When a hafnium atom occupying an indium lattice site in ZB indium arsenide (charge state +1) is calculated with PBEsol (remark: the host's gap nearly or wholly closes in this functional), the Hf–As bond-stretching force constant (4 nearest As neighbours) is 7.3 eV/Å².
We ran PBEsol on a lone Cu adatom on Cu(100) capped with one pseudomorphic Ni monolayer (remark: the added element's arrangement is assumed) and found that its place-exchange energy with a surface atom is 0.003 eV.
We ran r²SCAN-D4//ωB97X-D3(BJ) on dissociative electron capture by Mo(OH)$_{3}$ in the gas phase giving Mo(OH)$_{2}$ + OH⁻ (remark: not checked against measurements) and found that its thermochemical threshold E$_{th}$(0 K) is 2.79 eV.
When the Σ3 asymmetric tilt grain boundary with (552) and (112) boundary planes about the [1$\bar{1}$0] axis in CsCl-type RuAl is calculated with r²SCAN + Landauer transport (remark: this method missed its lab check on pure metals' clean boundaries), the RA product is 1.61 fΩ m², the mean electron reflectivity seen from the (552) grain is 69.0 %, the mean electron reflectivity seen from the (112) grain is 68.8 % and the Landauer conductance per unit cross-sectional area is 0.4271 ×10¹⁵ S/m².
We ran CCSD(T)//PBE0-D3(BJ) on the gas-phase reaction AlH3(NH2Me) → AlH3 + MeNH2 and found that its bond dissociation enthalpy, ΔH_298 is 128.3 kJ mol⁻¹.
We ran HSE06+rVV10 on r²SCAN+rVV10 geometries on one cadmium atom on a free-standing, defect-free hexagonal BN monolayer (as adsorbed, periodic sheet model with 72 atoms) and found that its highest occupied level relative to vacuum on the atom side is -5.84 eV and its bottom empty electronic level, measured from the vacuum level on the side where the atom sits is -1.13 eV.
We ran rev-vdW-DF2//r²SCAN+rVV10 on the reaction GeH3Cl(g) → GeH3* + Cl* (dissociative adsorption) at the two atoms of one dimer (bare Si and bare Si) on H-terminated Si(001)-2×1 (except at the reaction site) (simulation box cross-sectional area: 2.36 nm2) (remark: not checked against measurements) and found that its energy of adsorption of the unreacted species (exothermic taken as negative) is -0.55 eV and its reaction energy relative to the separated reactants is -2.67 eV.
We ran HSE06 on r²SCAN geometries on a Zn atom (with a share of the trapped electrons; neighbours O at 1.97, 2.06 and 2.09 Å; nearest metal In at 2.58 Å; 2.43 Å from the defect) at interstitial H (charge -1; as a hydroxyl; nearest metals Zn at 2.4 Å, Zn at 2.5 Å, Zn at 2.7 Å, In at 3.2 Å and Ga at 3.3 Å) in low-density amorphous InGaZnO$_{4}$ (5.53 g/cm³) (remark: such values missed their lab check; a learned potential made the glass; it may ionize in a larger cell; metals trap two of the electrons, and in HSE06 such forms are almost never as stable as charge +1; includes a lasting rearrangement of the glass) and found that its ⁶⁷Zn quadrupole coupling constant (C_Q) is 20.5 MHz and its electric field gradient asymmetry parameter is 0.56.
When the surface reaction CCHCHC(ads) + O(ads) → CCHCC(ads) + OH(ads) on Rh(211) is calculated with RPBE//rev-vdW-DF2 (remark: not checked against measurements), the ΔE$_{rxn}$ (species adsorbed separately) is 0.58 eV.
We ran r²SCAN with spin–orbit coupling + Boltzmann transport with a constant mean free path on ordered Na$_{0.5}$Li$_{2.5}$Sn$_{2}$ [R3m] (crystal structure from r2SCAN) (remark: the same calculation in r2SCAN missed its lab check) and found that its ordinary Hall effect (OHE) coefficient in a weak a-axis magnetic field at 295 K (negative for electrons) is -12.5 ×10⁻¹⁰ m³/C, its ordinary weak-field Hall coefficient at 295 K with the field along the c axis (negative for electron-like carriers) is -4.33 ×10⁻¹⁰ m³/C and its direction-averaged ordinary low-field Hall coefficient R$_{H}$ at 295 K (negative for electrons) is -9.80 ×10⁻¹⁰ m³/C.
We ran r2SCAN on an H atom (neighbours Ga at 1.54 Å (which has 4 O); nearest O at 2.45 and 2.71 Å) at an O vacancy holding one H (charge -1; as H on metal; the missing O was bonded to 3 Ga; nearest metals Ga at 1.7 Å, Ga at 1.9 Å, Ga at 2.3 Å, Ga at 3.4 Å and Ga at 3.6 Å) in glassy Ga$_{2}$O$_{3}$ (remark: such values missed their lab check, which had only other elements; a learned potential made the glass; metals trap two of the electrons, and in HSE06 such forms are almost never as stable as charge +1) and found that its nuclear quadrupole coupling constant C_Q of ²H is 0.075 MHz and its electric field gradient asymmetry parameter is 0.12.
When the gas-phase reaction Pt(MeCp)Me3 + H2O → PtMe3(OH) + MeCpH is calculated with transition-state theory on ωB97M-V//PBE0-D3(BJ) (remark: not checked against measurements; the saddle lies below the separated products; a structure keeps a stray imaginary mode; the barrier from the reactants' complex may be much higher), the log10(k$_{obs}$/s⁻¹) under pseudo-first-order conditions, 100 Pa co-reactant, 200 °C is -9.5, the log10(k$_{obs}$/s⁻¹) under pseudo-first-order conditions, 100 Pa co-reactant, 300 °C is -7.4 and the log10(k$_{obs}$/s⁻¹) under pseudo-first-order conditions, 100 Pa co-reactant, 400 °C is -6.1.